Calculated properties

r²SCAN+rVV10//rev-vdW-DF2 predicts that the reaction CuCl* → Cu* + Cl* on Al-terminated θ-CuAl2(001) precovered with 21.9 Cu per nm² (lateral cell area: 1.46 nm²) (remark: the same calculation in rev-vdW-DF2 missed its lab check on clean surfaces' barriers; the layer has a lower arrangement that the search missed; the surface itself rearranges; the layer rearranges into a lower form than its reference; the layer is metastable; no saddle was found on the path; a reactant or product has no intact minimum; the top lies below the separated reactants or products) has an energy of the proposed path's top relative to the gas-phase reactant of -4.08 eV.
optB88-vdW//rev-vdW-DF2 predicts that SiBrCl3* dissociation into SiBrCl2* + Cl* on ScSi(010) (Sc/Si termination, c < a < b setting) (remark: the same calculation in rev-vdW-DF2 missed its lab check; it probably has a faster way to split; no saddle, as the path falls straight to the products; a reactant or product has no intact minimum) has an energy of the proposed path's top relative to the gas-phase reactant of -0.59 eV.
RPBE//rev-vdW-DF2 predicts that I2(ads) → 2 I(ads) on W(110) (remark: no saddle, as the path falls straight to the products; a reactant or product has no intact minimum) has an energy of the proposed path's top relative to the gas-phase reactant of -3.42 eV.
RPBE//rev-vdW-DF2 predicts that the elementary step TaI5* → TaI4* + I* on the N-terminated (10-11) surface of ε-phase TaN (remark: it probably has a faster way to split; no saddle, as the path falls straight to the products; a reactant or product has no intact minimum; further bonds break past the saddle) has an energy of the proposed path's top relative to the gas-phase reactant of -2.84 eV.
RPBE//rev-vdW-DF2 predicts that the bond scission of adsorbed SiH3F that gives SiH2F* and H* on iridium (211) (remark: it probably has a faster way to split; no saddle was found on the path) has an energy of the proposed path's top relative to the gas-phase reactant of 0.20 eV.
rev-vdW-DF2 predicts that the reaction HBr* → Br* + H* on Mo(110) precovered with 8.0 N per nm² (1.12 nm² cell) (remark: this method missed its lab check on clean surfaces' barriers; the layer rearranges into a higher form than its reference, and a lower one may exist; the barrier may be far too high, as the top wasn't joined to the reactant; any barrier to entering the layer is left out; no saddle, as the path falls straight to the products) has an energy of the proposed path's top relative to the gas-phase reactant of 0.23 eV.
optB88-vdW//rev-vdW-DF2 gives the dissociation step *Al(C2H5)3 → *Al(C2H5)2 + *C2H5 on the (110) facet of IrAl terminated by both Al and Ir (remark: the same calculation in rev-vdW-DF2 missed its lab check; it probably has a faster way to split; no saddle, as the path falls straight to the products; the top lies below the separated reactants or products) an energy of the proposed path's top relative to the gas-phase reactant of -2.09 eV.
rev-vdW-DF2 gives the reaction HCl* → Cl* + H* on Si/Ti-terminated C54-TiSi2(131) (axes a < b < c) (remark: this method missed its lab check; probably too high; no saddle, as the path falls straight to the products; a reactant or product has no intact minimum) an energy of the proposed path's top relative to the gas-phase reactant of -0.71 eV.
rev-vdW-DF2 predicts that the decomposition of chemisorbed or physisorbed Si3H8 to surface-bound SiH3SiH2SiH2 and H on Co/Si-terminated CoSi(100) (remark: this method missed its lab check; it probably has a faster way to split; no saddle was found on the path) has an energy of the proposed path's top relative to the gas-phase reactant of -3.25 eV.
optB88-vdW//rev-vdW-DF2 gives the elementary step I2* → 2 I* on Al3Sc(111) with mixed Al/Sc termination (remark: the same calculation in rev-vdW-DF2 missed its lab check; no saddle, as the path falls straight to the products; a reactant or product has no intact minimum) an energy of the proposed path's top relative to the gas-phase reactant of -1.77 eV.
RPBE//rev-vdW-DF2 predicts that Al(CH3)Cl2(a) → AlCl2(a) + CH3(a) on the ruthenium (0001) surface (remark: no saddle, as the path falls straight to the products) has an energy of the proposed path's top relative to the gas-phase reactant of -0.88 eV.
RPBE//rev-vdW-DF2 predicts that the reaction I2* → 2 I* on Co(0001) (remark: no saddle, as the path falls straight to the products; a reactant or product has no intact minimum) has an energy of the proposed path's top relative to the gas-phase reactant of -0.89 eV.